Computed values

We ran GGA-PBEsol on Sn segregant at the coincidence interface between Rh(111) and β-Si3N4(0001) (1.56 nm² of interface per solute atom, surface cell ratio 25:3, relative rotation 30°, residual Si3N4 strain 2% / 2%) (remark: not checked against measurements; an idealized interface, with no sites tried inside the Si3N4) and found that its E_seg at the most favorable segregation site, relative to a substitutional site in bulk Rh (negative if bound) is -0.67 eV.
When WO2Cl2* dissociation to WO2Cl* + Cl* over Cl-precovered (8.0 nm⁻²), Si-terminated tetragonal WSi2(112) (lateral cell area: 1.24 nm²) is calculated with harmonic transition-state theory on r²SCAN+rVV10//rev-vdW-DF2 (remark: the same calculation in rev-vdW-DF2 missed its lab check on clean surfaces' barriers; the layer has a lower arrangement that the search missed; the saddle has no imaginary mode on a rigid slab; the surface itself rearranges; the layer rearranges into a higher form than its reference, and a lower one may exist; may include a further rebuilding of the surface; may be too fast, as any rise to the separated fragments isn't counted), the common logarithm of the reaction probability per surface collision from the gas phase at 300 °C, layer blocking not included is 0.0.
We ran PBEsol ΔSCF on r²SCAN+rVV10 geometries on a C atom (in a molecule with no bond to the surface; bonded to H, 2 C and Pt; one of 4 alike) of intact adsorbed Pt(MeCp)Me3 on pristine NiAl (110) facet (adsorbed at a surface density of 1.08 × 10¹⁴ per cm²) (remark: its lab check passed, but had no case like this) and found that its BE(C 1s) relative to the Fermi edge with single-line experimental calibration is 284.63 eV.
We ran rev-vdW-DF2 on Ir(CH2CHCH2)3* → Ir(CH2CHCH2)2* + CH2CHCH2* on Ir(111) with 3.1 CH2CHCH2/nm² preadsorbed (lateral cell area: 1.61 nm²) (remark: this method missed its lab check on clean surfaces' barriers) and found that its forward activation barrier from the adsorbed reactant is 0.49 eV.
When the reaction O-Ni(acac)* + H2O + H2O → O-Ni(OH)* + Hacac + H2O (co-reactant's ligand exchange; following O-H* + Ni(acac)2 → O-Ni(acac)* + Hacac; the grafted Ni is bonded to one O and one OH of the surface) on α-cristobalite SiO2(101) with single silanols (one OH per surface Si) at 4.9 per nm² (lateral cell area of 1.63 nm²) is calculated with RPBE//r²SCAN+rVV10 (remark: r2SCAN+rVV10 missed its lab check on barriers; no saddle was found), the Ea from the adsorbed state is 1.12 eV.
When a C atom (in C7H12NOZr; bonded to H, 2 C and Zr; one of 5 alike) of the adsorbed product of the step O-Zr(C5H5)(NMe2)2* + H2O → O-Zr(C5H5)(NMe2)(OH)* + HNMe2 (earlier: ZrCp(NMe2)3 binds at O-H and loses NMe2 as HNMe2) on a-InGaZnO4 functionalized with OH at 6.9 groups/nm² (adsorbed at a surface density of 0.86 × 10¹⁴ per cm²) is calculated with r²SCAN on r²SCAN+rVV10 geometries (remark: one small patch, and a learned potential made the glass; the surface is metastable, as it has a lower form; the product may have lower forms), the Bader effective charge of carbon in the ground state is -0.25 e, the Bader charge on core-ionised C, counting the hole's positive charge is -1.29 e, the change in adsorbate Bader electron population from the ground state to the core-hole state (overestimates electron transfer) is 0.19 and the spread of the C 1s initial-state shifts across like atoms (highest minus lowest) is 0.11 eV.
We ran r²SCAN on B on Si's site next to interstitial O in 4H-SiC (space group P63mc) (4H polytype, charge -1, Cs symmetry, atom: the defect's O, with 1 C and 1 B as neighbours) and found that its on-site force constant along the stiffest axis (all other atoms fixed) is 57.4 eV/Å², its on-site force constant along the intermediate principal axis (all other atoms fixed) is 18.0 eV/Å² and its on-site IFC (softest axis, other atoms fixed) is 2.50 eV/Å².
When a substitutional ruthenium impurity at the aluminum site in B3 AlP (1E20 defects/cc, defect charge +1, free-carrier scattering off) is calculated with HSE06 (partly with r²SCAN force constants) + T-matrix and Boltzmann transport (remark: the same calculation in r2SCAN missed its lab check on dopants that give free carriers), the mode-averaged phonon scattering rate at 1 THz due solely to defect-induced mass disorder is 0.31 ns⁻¹, the mode-averaged phonon scattering rate at 1.5 THz due solely to defect-induced mass disorder is 2.2 ns⁻¹, the mode-averaged phonon scattering rate at 2 THz due solely to defect-induced mass disorder is 13 ns⁻¹, the mode-averaged phonon scattering rate at 3 THz due solely to defect-induced mass disorder is 200 ns⁻¹, the mode-averaged phonon scattering rate at 4 THz due solely to defect-induced mass disorder is 72 ns⁻¹ and the mode-averaged phonon scattering rate at 6 THz due solely to defect-induced mass disorder is 51 ns⁻¹.
When 3-atom Nb cluster on the clean buckled-dimer Ge(100)-p(2×2) surface (lowest-energy flat-lying configuration) is calculated with r²SCAN+rVV10 (remark: may include a change of the surface itself; an atom lies within the surface; the flat form isn't level), the closest Nb···Nb contact within the cluster is 2.59 Å, the shortest bond length to surface Ge is 2.65 Å, the total Bader charge of the cluster is 2.38 e, the net spin magnetization of the cluster by Hirshfeld partitioning is 0.3 Bohr magnetons and the adhesion energy relative to the free cluster frozen in its supported geometry (positive = bound) is 11.80 eV.
We ran r²SCAN+rVV10 on TaF5 adsorbed at the bare (-111) face of monoclinic HfO2 (coverage 0.76 per nm², reacted: split into TaF4 (on Hf and O) and F (on Hf), 1 Ta-F bond opened) (remark: not checked against measurements; counts from the monomer, though the vapour can be largely dimers; other products may be lower) and found that its reactive adsorption energy from the gas (negative if exothermic) is -4.12 eV.
When N on O's site next to a vacancy of La in rhombohedral LaAlO3 (space group R-3c) (charge +2) is calculated with r²SCAN (remark: such values missed their lab check), the O 1s initial-state CLS (binding-energy scale, perfect-crystal reference) of one atom at a distance of 4.2 Å from the defect centre is 0.60 eV, the O 1s initial-state CLS (binding-energy scale, perfect-crystal reference) of one atom at a distance of 4.3 Å from the defect centre is 0.48 eV and the O 1s initial-state CLS (binding-energy scale, perfect-crystal reference) of one atom at a distance of 4.5 Å from the defect centre is 0.55 eV.
When a Si atom (bonded to 3 O and C) of intact adsorbed (3-aminopropyl)triethoxysilane on bare Mo(110) (coverage 0.65 per nm²) is calculated with r²SCAN ΔSCF on r²SCAN+rVV10 geometries (remark: not checked against measurements), the core-level Si 2p3/2 binding-energy shift (relative to Si bonded to 3 O and C in gaseous APTES, after adding the adsorbate-free surface's work function) is 0.44 eV, the initial-state part of the Si 2p3/2 shift (relative to Si bonded to 3 O and C in gaseous APTES, after adding the adsorbate-free surface's work function) is 2.82 eV and the final-state (screening) part of the Si 2p3/2 shift (relative to Si bonded to 3 O and C in gaseous APTES, after adding the adsorbate-free surface's work function) is -2.38 eV.
When a metal with a share of the trapped electrons at an O vacancy (charge 0) in amorphous In-Ga-Zn oxide (In:Ga:Zn = 1:3:2) is calculated with LAK ΔSCF on r²SCAN geometries (remark: not checked against measurements; a learned potential made the glass; some sites include a lasting rearrangement of the glass), the mean In 3d core-level binding-energy shift over 15 In sites (relative to the In mean in the defect-free film) is -0.34 eV, the minimum In 3d core-level shift (CLS) across 15 In sites, referenced to the mean In binding energy in the defect-free film is -0.69 eV, the shift in In 3d core-electron binding energy (ΔCEBE) from the In average of the film without defects, maximum of 15 indium sites is 0.10 eV, the 1-sigma scatter of the In 3d core-electron binding energy shift (ΔCEBE) across 15 sites where the atom concerned is indium is 0.22 eV, the mean In 3d binding energy of the 6 sites bound to 3 O minus that of all In atoms in the defect-free film is -0.34 eV and the mean In 3d binding energy of the 7 sites bound to 4 O minus that of all In atoms in the defect-free film is -0.30 eV.
We ran HSE06 on a substitutional tantalum impurity at the aluminum site in alpha-Al2O3 (μ_tot(q = -1) = 3 μB, μ_tot(q = -2) = 2 μB) (remark: such energies were too low in their lab check) and found that its vertical defect-to-conduction-band transition energy, initial charge -2 is 2.75 eV and its Eem for hole capture at q = -2 (vertical, if radiative) is 5.36 eV.
When Ta(110)-supported Mg5 cluster (lowest-energy structure found, unreacted with the surface) is calculated with GGA-PBEsol (remark: the same calculation in r2SCAN+rVV10 missed its lab check; a larger cell may hold a lower, longer shape), the energy to remove one atom from the cluster as an isolated adatom is 0.07 eV.
When the reaction CH3* → CH2* + H* on Al/Ru-terminated RuAl(110) is calculated with rev-vdW-DF2 (remark: not checked against measurements), the energy of reaction with all species adsorbed separately is -0.27 eV.
When the aqueous cleavage of the Si-O bond of Si(CH3)(OH)2-OSiH3 (a cluster model of a low-k organosilicate) by water (4 further explicit waters, in pure water, associative path) is calculated with LC-ωPBE-D3(BJ)/SMD//B3LYP-D4 (remark: this method missed its lab check), the G_rel of the reactant complex (RC) at 25 °C, with the infinitely separated reactants set to zero is 14.2 kJ/mol, the ΔG‡(TS1) relative to separated reactants (Si–O formation + 2 H transfers, 25 °C) is 97.3 kJ/mol, the ΔGIM relative to the sum of the isolated reactants (adduct intermediate, T = 25 °C) is 98.4 kJ/mol, the Gibbs energy of the Si–O cleavage/H-transfer transition state TS2 at 25 °C relative to the reactants at infinite separation is 101.3 kJ/mol and the G_rel of the product complex (25 °C, reference: infinitely separated reactants) is 28.3 kJ/mol.
We ran PBE0-D3(BJ)//ωB97X-D3(BJ) on the gas-phase dissociative ionization e⁻ + Sn(Me-amd)2 → Sn(Me-amd)⁺ + Me-amd + 2 e⁻ (Me-amd: N,N'-dimethylacetamidinato) (remark: not checked against measurements) and found that its thermochemical onset at 0 K is 8.65 eV.
When interstitial Os in MoSi2 (space group I4/mmm) is calculated with RPBE on r²SCAN geometries (remark: not checked against measurements; may not be converged with the cell's size), the Os defect formation energy (reference: elemental bulk Os) is 5.96 eV.
We ran HSE06 on r²SCAN geometries on an O atom (of a hydroxyl; neighbours Ga at 1.89 Å (which has 4 O), Ga at 1.97 Å (5 O); H at 0.984 Å; 0.98 Å from the defect) at interstitial H (charge +1; as a hydroxyl; nearest metals Ga at 2.3 Å, Ga at 2.4 Å, In at 2.8 Å, Ga at 2.9 Å and In at 3.0 Å) in In-Ga-Zn oxide (amorphous, 1:2:1 metal atomic ratio) (remark: such values missed their lab check; a learned potential made the glass; includes a lasting rearrangement of the glass) and found that its electric quadrupole coupling constant C_Q of the O-17 nucleus is 8.08 MHz and its electric field gradient asymmetry parameter is 0.31.
When Re (space group P63/mmc) (in shear on (10-10) along [-12-10], other stresses relaxed) is calculated with r²SCAN (remark: this method missed its lab check; in r2SCAN the structure is unstable, or nearly so, even before it's strained; earlier instabilities weren't tested), the ideal shear strength (first maximum of the true stress) is 14.0 GPa and the ratio of ideal shear strength to shear modulus is 0.082.
When a substitutional iridium impurity at the gallium site in α-GaN (charge -1, spin 3/2, about C3v symmetry, nucleus: Ir with 4 N at 2.11 to 2.14 Å, part of the defect and with the most spin) is calculated with HSE06 (remark: transition-metal guests' couplings missed their lab check; much of the isotropic part may be the PAW potential's error; the PAW potential made test molecules' isotropic parts too large; the orbital term is left out, and may be large; the isotropic part lacks core polarization; in a test radical the isotropic part was over 25% off the all-electron value), the principal ¹⁹³Ir hyperfine coupling constant (smallest in magnitude) is -61.9 MHz, the intermediate-magnitude principal component of the Ir-193 HFC tensor is -65.6 MHz and the largest-magnitude principal value of the ¹⁹³Ir hyperfine tensor is -65.6 MHz.
When an O atom (bonded to 2 In and 2 Zn; 3.01 Å from the defect) at an O vacancy holding one H (charge +1; as H on metal; the missing O was bonded to 3 Zn; nearest metals Zn at 1.7 Å, Zn at 1.8 Å, Zn at 2.7 Å, Zn at 2.9 Å and Zn at 3.2 Å) in amorphous In-Zn mixed oxide with a molar In-to-Zn ratio of 1:2 is calculated with r²SCAN (remark: such values missed their lab check; a learned potential made the glass), the electric quadrupole coupling constant C_Q of the O-17 nucleus is 2.38 MHz and the electric field gradient asymmetry parameter is 0.56.
We ran r²SCAN on an O atom (bonded to 3 Ga; 3.90 Å from the defect) at an O vacancy holding one H (charge -1; as H on metal; the missing O was bonded to 3 Ga; nearest metals Ga at 1.6 Å, Ga at 2.1 Å, Ga at 2.9 Å, In at 3.1 Å and In at 3.4 Å) in amorphous In-Ga mixed oxide with a molar In-to-Ga ratio of 1:2 (remark: not checked against measurements; a learned potential made the glass; metals trap two of the electrons, and in HSE06 such forms are almost never as stable as charge +1; includes a lasting rearrangement of the glass; without the cell's charged background, about 0.2 eV higher per unit of positive charge; with the core hole its sign may differ) and found that its initial-state contribution to the O 1s binding energy shift from the average over O atoms in the defect-free film is 0.23 eV and its change in the atom's initial-state O 1s binding energy on introducing the defect is 0.24 eV.
When a free-standing (100) film of 6 cation layers cut from polar orthorhombic (Pca21) ZrO2 (polar axis c, 1×2 cell, bare, doped with 2 Lu for Zr and 1 O vacancy per 51 Å² cell, dopants in the middle layers) is calculated with LDA on r²SCAN+rVV10 geometries (remark: not checked against measurements; the doped film is only metastable; includes a rearrangement of a face), the Lu doping energy relative to bixbyite Lu2O3 as reactant and monoclinic ZrO2 as product is 0.434 eV per Lu and the abs. change in face-to-face E_vac offset (doped vs. undoped) is 0.25 eV.
When Ga on As's site next to Si on As's site in zinc-blende GaAs (space group F-43m) (in its lowest form at each charge) is calculated with DD-r²SCAN (remark: the spin is unsure), the relaxation volume in charge state 0 is 5.2 Å3, the minimum dE_f/dε over defect orientations for biaxial tensile strain in the (001) plane, charge state 0 is -70 meV/%, the maximum dE_f/dε over defect orientations for biaxial tensile strain in the (001) plane, charge state 0 is 26 meV/%, the strain derivative of the defect formation energy for uniaxial stress along [110] (tensile strain positive), charge state 0, minimum over defect orientations is -71 meV/% and the strain derivative of the defect formation energy for uniaxial stress along [110] (tensile strain positive), charge state 0, maximum over defect orientations is 46 meV/%.
When a free-standing (001) film of 6 cation layers cut from polar orthorhombic (Pca21) ZrO2 (polar axis c, 1×2 cell, with 2 × (OH⁻ added on the positive face and H⁺ added on the negative face), doped with 1 Y for Zr and 1 interstitial H per 53 Å² cell, dopants in the middle layers) is calculated with r²SCAN+rVV10 (remark: not checked against measurements; sensitive to the arrangement of H; the k-mesh can miss a band edge), the ionisation energy EI on the P+ side is 6.67 eV, the E_vac − E_VBM at the negative polar surface is 5.84 eV, the χ (P⁺ surface) is 2.72 eV, the EA (negative polar face) is 1.89 eV and the calculated VBM–CBM gap (counting any surface states) is 3.95 eV.
We ran CCSD(T)//ωB97X-D3(BJ) on the gas-phase dissociative electron attachment e⁻ + YH(NMe2)2 → Y(NMe2)2 + H⁻ (remark: not checked against measurements) and found that its thermochemical onset at 0 K is 2.32 eV.
When an aluminum vacancy complexed with a substitutional gallium impurity at the aluminum site in wurtzite AlN (in the q = -3 charge state) is calculated with r²SCAN, the Bader charge of one Al atom 3.8 Å from the defect center is 2.41 e, the Bader charge of one Al atom 4.0 Å from the defect center is 2.41 e and the ⟨q_Bader⟩ over 2 Al atoms at 4.4 Å from the defect centre is 2.42 e.
When the gas-phase insertion Pt(MeCp)(CH3)3 + SiF2 → Pt(SiF2CH3)(MeCp)(CH3)2 is calculated with ωB97X-D3(BJ), the ΔrS(298 K, 1 bar) is -177.8 J/(mol K) and the change in zero-point energy on reaction is 7.8 kJ/mol.
When a substitutional titanium impurity at the zirconium site complexed with a substitutional hafnium impurity at the zirconium site in monoclinic ZrO2 (space group P2_1/c, monoclinic) (in the q = 0 charge state) is calculated with r²SCAN, the Bader charge of one O atom 1.2 Å from the defect center is -1.32 e, the Bader charge of one O atom 1.5 Å from the defect center is -1.32 e, the Bader charge of one O atom 2.3 Å from the defect center is -1.22 e, the ⟨q_Bader⟩ over 2 O atoms at 2.7 Å from the defect centre is -1.36 e, the Bader charge of one O atom 2.8 Å from the defect center is -1.25 e and the Bader charge of one O atom 2.9 Å from the defect center is -1.30 e.
When interstitial O near the interface of SiO2 on the polar faces of GaN (0.2 Å into the GaN from interface 1, the Ga face, (0001), of GaN against SiO2, bonded to 4 Ga at charge +2, bonded to 3 Ga at charge -2) is calculated with HSE06 (remark: one site in one model; the defect moves or rebonds away from this site; its depth differs with its charge), the spin-only total magnetic moment of the supercell, charge state +1 is 1 Bohr magnetons, the nearest-neighbour distance of the O atom (O–Ga), q = +1 is 1.995 Å, the IAO charge on the oxygen atom (q = +1) is -0.70 e and the largest atomic Hirshfeld spin population, on N, charge state +1 is 0.57 Bohr magnetons.